DFT results

[HSE06] Ba2ZnCd3Al2Si2 (C2): density of states within about 0.4 eV of the Fermi energy = 0.254 states/eV per atom
[MACE-MPA-0 (machine-learned potential)] L10 CoPd (remark: not the ground state): maximum phonon frequency at Γ (simulation cell) = 176.8 cm-1
[r²SCAN+D3(BJ)] BSe (R-3m): calculated density = 4.608 g/cm³, mean distance to the closest neighbouring atom = 1.885 angstrom, unit-cell parameter a = 3.251 angstrom, c-axis length = 21.21 angstrom, mean distance between the selenium site and the 3 closest atoms = 2.090 angstrom
[r²SCAN] cadmium metastannate (CdSnO3) (P21/m), ε_[010] = -0.75%, uniaxial: ε(0) = 9.3
[r²SCAN] PbSn2Te3 (P6322): E_f = -0.29 eV atom⁻¹
[r²SCAN] I6In2LaNa (R3): ε(0) = 12.7
[PBEsol+SOC] BiOsPd (F-43m): density of states within about 0.2 eV of the Fermi energy = 0.624 states/eV per atom, Fermi velocity averaged over the Fermi surface = 4.863 10⁵ m/s, arithmetic mean of the Voigt and Reuss shear moduli = 24.57 GPa, E_Hill = 69.86 GPa, stiffness matrix element C11 = 169.0 GPa, stiffness matrix element C12 = 138.8 GPa
[PBEsol] AsIn2P (R-3m): bulk elastic modulus = 55 GPa
[PBEsol] CaScSe2 (P4/mmm) (remark: without LO-TO splitting): highest phonon wavenumber at q = 0 (without LO–TO splitting) = 266 cm-1
[r²SCAN+rVV10] KTlPb2Br6 (R3): harmonic mean of the directional hole effective masses = 0.448 mₑ
[PBEsol] Ni2PdPt (P4/mmm): density of states within about 0.2 eV of the Fermi energy = 1.588 states/eV per atom, Fermi velocity averaged over the Fermi surface = 2.735 10⁵ m/s, spin polarisation near the Fermi level = -57.41 %, arithmetic mean of the Voigt and Reuss shear moduli = 91.79 GPa, E_Hill = 243.0 GPa, stiffness matrix element C11 = 320.9 GPa
[LDA] RhRuTa (P63/mmc): density of states within about 0.2 eV of the Fermi energy = 0.525 states/eV per atom
[PBEsol] AlIn2N4Sc (Amm2), under 15 GPa pressure: V/N = 12.7 Å³ per atom
[r²SCAN] Hf3TiCN2 (I4mm): phonon-limited in-plane resistivity ρab at room temperature = 43.19 μΩ-cm, c-axis ρe-ph at room temperature = 40.06 μΩ-cm, electron-phonon interaction constant lambda = 0.731, electron mean free path at room temperature = 2.952 nm
[PBEsol] CuGePTe (R3m): stiffness matrix element C13 = 47.71 GPa, stiffness matrix element C33 = 120.3 GPa, stiffness matrix element C44 = 28.40 GPa, νH = 0.399
[r²SCAN] GaRhS (Pmn21): lowest zone-center optical phonon frequency (negative if imaginary) = 86.63 cm-1
[r²SCAN] Pt3Al (Fm-3m), on the lattice of Cu3Al: mean distance to the closest neighbouring atom = 2.504 angstrom, mean distance between the platinum site and the 8 closest atoms = 2.504 angstrom
[PET-OMat-S (machine-learned potential)] InGa4P5 (Imm2) (remark: without LO-TO splitting): highest phonon wavenumber at q = 0 (without LO–TO splitting) = 366 cm-1
[r²SCAN] PbZr3 (P63/mmc) (remark: without LO-TO splitting): highest phonon wavenumber at q = 0 (without LO–TO splitting) = 195 cm-1
[HSE06] lanthanum aluminate (LaAlO3) (Imma): E_f = -3.44 eV atom⁻¹ [measured: La2Al2O6 (R-3c): formation enthalpy -3588 kJ/mol, or -3.7185 eV/atom (298 K)]
[PBEsol] chalcopyrite CuAlS2 (I-42d), at 8 GPa: unit-cell parameter a = 5.122 angstrom, c-axis length = 10.23 angstrom, calculated density = 3.826 g/cm³, mean distance to the closest neighbouring atom = 2.217 angstrom, distance from aluminum to the closest atom in its first coordination shell = 2.218 angstrom, distance from Al to its farthest first-shell neighbor = 2.218 angstrom [measured: CuAlS2 (I-42d) at ambient pressure: density 3.45 g/cm³; CuAlS2 (chalcopyrite, I-42d) at ambient pressure: a = 5.323, c = 10.44 Å (298 K)]
[mBEEF] ZnP (P-1) (remark: doubtful: it includes the strain energy of another functional's geometry): E_f = -0.13 eV atom⁻¹
[PBEsol] Cu2FeNi (I-4m2): V/N = 11.1 Å³ per atom
[PBEsol] AcInS2 (P21/m): E_f = -1.50 eV atom⁻¹